## pristine TiN(100), reaction Mo(CO)6 → Mo(CO)5* + CO* at a full inhibitor layer of ethanethiol (bound by EtSH → C2H5S* + ½ H2; 5.0 per nm²), supercell area of 1.78 nm²
optB88-vdW//r2SCAN+rVV10 results
remark: not checked against measurements; its electronic state is in doubt
energy barrier with respect to the adsorbed state: 2.20 eV

## amorphous Al2O3 with 7.2 OH per nm², carrying the product of O-H* + MoCp2H2 → O-MoH2(C5H5)* + CpH, H2 adsorbed, supercell area of 1.11 nm²
optB88-vdW//r2SCAN+rVV10 results
remark: not checked against measurements; one patch of a glass that a learned potential made; the slab has a lower form
non-dissociative adsorption energy (negative if bound): -0.13 eV

## wurtzite CoO(0001) with 5.7 bridging OH per nm² (a model of cobalt's native oxide), (1-ethyl-1,4-cyclohexadiene)(ethylbenzene)ruthenium adsorbed, 1.40 nm² cell
transition-state theory on HSE06-D3(BJ)//r2SCAN+rVV10 results
remark: not checked against measurements; crowded by its periodic images
Arrhenius E_des for intact molecular desorption at 250 °C: 0.93 eV
log10 k_des (k_des in s⁻¹) for desorption of the intact molecule at 150 °C: 7.3
log10 k_des (k_des in s⁻¹) for desorption of the intact molecule at 250 °C: 9.5
log10 k_des (k_des in s⁻¹) for desorption of the intact molecule at 350 °C: 10.9
log10 k_des (k_des in s⁻¹) for desorption of the intact molecule at 450 °C: 11.9

## amorphous WO3 with 4.1 OH per nm² (a model of tungsten's native oxide), carrying the product of O-H* + Ru(EtCp)(dmpd) → O-Ru(EtCp)* + Hdmpd, H2 adsorbed, supercell area of 1.46 nm²
rev-vdW-DF2//r2SCAN+rVV10 results
remark: not checked against measurements; one patch of a glass that a learned potential made; the precursor's own reaction is doubtful
non-dissociative adsorption energy (negative if bound): -0.36 eV

## amorphous HfO2 with 6.7 F per nm², reaction MoCl5 → MoCl4* + Cl* at a full inhibitor layer of butanethiol (bound by BuSH + F* → C4H9S* + HF; 4.2 per nm²), less one molecule per cell,, 1.19 nm² cell, gas at 10 Pa
transition-state theory on rev-vdW-DF2//r2SCAN+rVV10 results
remark: not checked against measurements; in the adsorbed product the ligand only bridges to the surface; one patch of a glass that a learned potential made; the product can fall back, so it assumes a further step that takes 1 s; the slab has a lower form; with estimated vibrations
base-10 logarithm of the per-site net rate in s⁻¹ at 250 °C, assuming no competing reactions: -12.0
base-10 logarithm of the per-site net rate in s⁻¹ at 400 °C, assuming no competing reactions: -12.3
base-10 logarithm of the per-site net rate in s⁻¹ at 550 °C, assuming no competing reactions: -12.5

## amorphous MoO₃ with an OH density of 4.1 nm⁻², as a model of native Mo oxide, reaction Mo(PhEt)2 → Mo(PhEt)* + PhEt (Mo(PhEt)2 = bis(ethylbenzene)molybdenum), supercell area of 1.46 nm²
optB88-vdW//r2SCAN+rVV10 results
remark: r2SCAN+rVV10 missed its lab check on barriers; a lower path may exist; from a constrained structure, not a true saddle; one patch of a glass that a learned potential made
energy barrier with respect to the adsorbed state: 0.77 eV
transition-state energy relative to the separated reactants: -2.03 eV

## Si₀.₅Ge₀.₅(100) with Si–Ge dimers each carrying OH on the Si and H on the Ge, the OH alternating sides along the row, reaction Ge-H* + Ru(EtCp)2 → Ge-Ru(EtCp)* + EtCpH (Ru(EtCp)2 = bis(ethylcyclopentadienyl)ruthenium) at a full inhibitor layer of (dimethylamino)trimethylsilane (bound by SiMe3(NMe2) + H* → SiC3H9* + C2H7N; 3.3 per nm²), less one molecule per cell,, surface cell area 1.22 nm², p = 10 Pa
transition-state theory on HSE06-D3(BJ)//r2SCAN+rVV10 results
remark: not checked against measurements; a higher saddle may lie on the way; from a constrained structure, not a true saddle; one random arrangement of the alloy; with estimated vibrations
log10 of the rate constant from the adsorbed state in s⁻¹ at 250 °C: -22.9

## amorphous Si₃N₄ with 4.3×10¹⁴ cm⁻² NH₂ and 4.3×10¹⁴ cm⁻² NH, reaction N-H* + Ru(EtCp)2 → N-Ru(EtCp)* + EtCpH (Ru(EtCp)2 = bis(ethylcyclopentadienyl)ruthenium) at a full inhibitor layer of (3-aminopropyl)triethoxysilane (bound by APTES → SiC9H22NO3* + H*; 1.7 per nm²), less one molecule per cell,, surface cell area 1.16 nm², p = 10 Pa
transition-state theory on rev-vdW-DF2//r2SCAN+rVV10 results
remark: not checked against measurements; an unconfirmed saddle; its edge-sharing tetrahedra may be unusually reactive; one patch of a glass that a learned potential made; the separated products may be too high; the slab has a lower form; with estimated vibrations
base-10 logarithm of the per-site net rate in s⁻¹ at 150 °C, assuming no competing reactions: -19.7
base-10 logarithm of the per-site net rate in s⁻¹ at 250 °C, assuming no competing reactions: -15.2
base-10 logarithm of the per-site net rate in s⁻¹ at 350 °C, assuming no competing reactions: -12.5

## amorphous SiO2 with 4.1 F per nm², reaction F* + MoOCl4 → MoOFCl4* (bound by one of its O in the place of that F), 1.45 nm² cell, gas at 10 Pa
transition-state theory on optB88-vdW//r2SCAN+rVV10 results
remark: r2SCAN+rVV10 missed its lab check on sticking probabilities; one patch of a glass that a learned potential made; the product can fall back, so it assumes a further step that takes 1 s; the slab has a lower form; with estimated vibrations
base-10 logarithm of the per-site net rate in s⁻¹ at 150 °C, assuming no competing reactions: -12.9
base-10 logarithm of the per-site net rate in s⁻¹ at 250 °C, assuming no competing reactions: -13.1
base-10 logarithm of the per-site net rate in s⁻¹ at 350 °C, assuming no competing reactions: -13.3
base-10 logarithm of the per-site net rate in s⁻¹ at 450 °C, assuming no competing reactions: -13.3

## SiC (4H polytype, (0001) surface, one H bound to each top Si), reaction Si-H* + MoF6 → Si-MoF5* + HF, supercell area of 0.98 nm²
r2SCAN+rVV10 results
remark: this method missed its lab check on barriers; its electronic state is in doubt; on the hexagonally stacked one of this polytype's two terraces
transition-state energy relative to the separated reactants: 2.20 eV

## clean Cu(100), reaction Ru(tmm)(CO)3 → Ru(tmm)(CO)2* + CO* (Ru(tmm)(CO)3 = tricarbonyl(trimethylenemethane)ruthenium), supercell area of 1.01 nm²
rev-vdW-DF2//r2SCAN+rVV10 results
remark: r2SCAN+rVV10 missed its lab check on barriers; a higher saddle may lie on the way
transition-state energy relative to the separated reactants: -0.50 eV

## clean c-TaN(100), distorted, reaction Hf(NMe2)4 → C8H23HfN4* + H* (by C-H scission, on the surface's metal atoms; Hf(NMe2)4 = tetrakis(dimethylamido)hafnium), surface cell area 1.54 nm², p = 10 Pa
transition-state theory on rev-vdW-DF2//r2SCAN+rVV10 results
remark: this method missed its lab check on sticking probabilities; a structure isn't fully relaxed; its electronic state is in doubt; the ideal slab's distortion is peculiar to this cell
lg(k_rev/s⁻¹), T = 250 °C: 3.3
log10 of the reactive sticking coefficient at 250 °C: 0.0

## clean Rh(111), bis(ethylcyclopentadienyl)ruthenium adsorbed, supercell area of 0.99 nm²
transition-state theory on rev-vdW-DF2//r2SCAN+rVV10 results
remark: this method missed its lab check on desorption; crowded by its periodic images; its electronic state is in doubt; r2SCAN+rVV10's magnetism here may be an artefact; the adsorbed molecule has a nearly broken bond
Arrhenius E_des for intact molecular desorption at 250 °C: 2.27 eV
log10 k_des (k_des in s⁻¹) for desorption of the intact molecule at 150 °C: -8.6
log10 k_des (k_des in s⁻¹) for desorption of the intact molecule at 250 °C: -3.4
log10 k_des (k_des in s⁻¹) for desorption of the intact molecule at 350 °C: 0.1
log10 k_des (k_des in s⁻¹) for desorption of the intact molecule at 450 °C: 2.6

## clean Mo(110), MoF6 adsorbed on a full inhibitor layer of acetic acid (bound by AcOH → C2H3O* + O* + ½ H2; 3.9 per nm²), supercell area of 1.54 nm²
transition-state theory on optB88-vdW//r2SCAN+rVV10 results
remark: not checked against measurements; the adsorbed precursor is ionized, so this holds only at about one per cell; with estimated vibrations
Arrhenius E_des for intact molecular desorption at 400 °C: 1.05 eV
log10 k_des (k_des in s⁻¹) for desorption of the intact molecule at 250 °C: 5.2
log10 k_des (k_des in s⁻¹) for desorption of the intact molecule at 400 °C: 7.5
log10 k_des (k_des in s⁻¹) for desorption of the intact molecule at 550 °C: 8.9

## clean Ru(0001), reaction Al(iBu)3 → Al(iBu)2* + iBu* (Al(iBu)3 = triisobutylaluminium) at a full inhibitor layer of aniline (bound by aniline → C6H6N* + ½ H2; 1.9 per nm²), supercell area of 1.57 nm²
r2SCAN+rVV10 results
remark: an unconfirmed saddle
Al–C distance between the reacting atoms in the transition state: 2.97 Å
Al–Ru distance between the reacting atoms in the transition state: 2.46 Å
C–Ru distance between the reacting atoms in the transition state: 2.26 Å

## hydroxylated wurtzite ZnO(0001), with 5.6 bridging OH per nm², MoCl5 adsorbed, 1.08 nm² cell
transition-state theory on ωB97M-V//r2SCAN+rVV10 results
remark: not checked against measurements; includes a rearrangement of the surface; the polar slab has an unscreened field
Arrhenius E_des for intact molecular desorption at 250 °C: 4.88 eV
log10 k_des (k_des in s⁻¹) for desorption of the intact molecule at 150 °C: -40.2
log10 k_des (k_des in s⁻¹) for desorption of the intact molecule at 250 °C: -29.1
log10 k_des (k_des in s⁻¹) for desorption of the intact molecule at 350 °C: -21.5
log10 k_des (k_des in s⁻¹) for desorption of the intact molecule at 450 °C: -16.1

## clean Co(0001), reaction Ru(tmm)(CO)3 → Ru(tmm)(CO)2* + CO* (Ru(tmm)(CO)3 = tricarbonyl(trimethylenemethane)ruthenium) at a full inhibitor layer of butylphosphonic acid (bound by BuPO3H2 → PC4H10O3* + ½ H2; 5.4 per nm²), surface cell area 1.47 nm², p = 10 Pa
transition-state theory on optB88-vdW//r2SCAN+rVV10 results
remark: not checked against measurements; a surface atom is drawn up, over an unknown barrier; from a constrained structure, not a true saddle; with estimated vibrations
Arrhenius activation energy of the surface reaction starting from the adsorbed state at 250 °C: 4.24 eV
log10 of the rate constant from the adsorbed state in s⁻¹ at 250 °C: -28.4
log10 of the reactive sticking coefficient at 250 °C: -42.7

## Ru(0001) surface covered by disordered RuO₂ with 3.8 OH/nm² (Ru native-oxide model), reaction [C4H9S]* + Hf(NMe2)4 → NMe2* + [C4H9S]Hf(NMe2)3 (Hf(NMe2)4 = tetrakis(dimethylamido)hafnium) at a full inhibitor layer of butanethiol (bound by BuSH + OH* → C4H9S* + H2O; 3.8 per nm²), supercell area of 1.57 nm²
optB88-vdW//r2SCAN+rVV10 results
remark: not checked against measurements; from a constrained structure, not a true saddle; its electronic state is in doubt; one patch of a glass that a learned potential made
transition-state energy relative to the separated reactants: 0.36 eV
energy barrier with respect to the adsorbed state: 1.51 eV

## clean W(110), reaction [C4H9S]* + SiH2I2 → I* + [C4H9S]SiH2I* at a full inhibitor layer of butanethiol (bound by BuSH → C4H9S* + ½ H2; 6.1 per nm²), less one molecule per cell,, surface cell area 1.48 nm², p = 10 Pa
transition-state theory on rev-vdW-DF2//r2SCAN+rVV10 results
remark: not checked against measurements; a product has no bond to the surface, and might desorb; from a constrained structure, not a true saddle; other bonds change too; the reference layer relaxed to a lower form; the top may be a constrained point on the way into the layer; with estimated vibrations
base-10 logarithm of the per-site net rate in s⁻¹ at 250 °C, assuming no competing reactions: 1.4
base-10 logarithm of the per-site net rate in s⁻¹ at 400 °C, assuming no competing reactions: 1.1
base-10 logarithm of the per-site net rate in s⁻¹ at 550 °C, assuming no competing reactions: 0.8

## amorphous InGaZnO₄ with 6.9×10¹⁴ OH/cm², reaction Hf(OtBu)4 → Hf(OtBu)3* + OtBu* (with one of the surface's OH pulled off it and onto the Hf in the product's settled form; Hf(OtBu)4 = tetrakis(tert-butoxo)hafnium), surface cell area 2.33 nm², p = 10 Pa
transition-state theory on r2SCAN+rVV10 results
remark: this method missed its lab check on sticking probabilities; a lower path may exist; includes a rearrangement of the surface; one patch of a glass that a learned potential made; the adsorbed molecule has a nearly broken bond; the slab has a lower form; with estimated vibrations
lg(A/s⁻¹) for the forward reaction of the adsorbed reactant, T = 250 °C: 11.7
log10 of the rate constant from the adsorbed state in s⁻¹ at 250 °C: -3.3

## hydrogen-terminated silicon (110) surface with one H atom on each topmost Si, reaction Si-H* + MoOCl4 → Si-Cl* + MoHOCl3, supercell area of 1.25 nm²
HSE06-D3(BJ)//r2SCAN+rVV10 results
remark: r2SCAN+rVV10 missed its lab check on barriers; an electron probably moves on adsorption; its electronic state is in doubt; the path was followed in a higher electronic state
energy barrier with respect to the adsorbed state: 1.27 eV